Simulation summary

Crystal, Symmetry, Functional, E_f [eV atom⁻¹]
ordered Ta0.5Nb0.5C, P-6, SOGGA, -0.10
InS3Y, Pnma, PET-OMat-S (machine-learned potential), -1.27
ordered ZnSn0.5Ge0.5Bi2, I-4, DFT (PBEsol), 0.15
PtAu, P-3m1, hybrid DFT (HSE06), 0.05